HSEsol predicts that trigonal SrSbAs (space group P3m1) (on the lattice of BaSbAs) has an average DOS within approximately ±0.2 eV of the Fermi level of 0.247 states/eV per atom.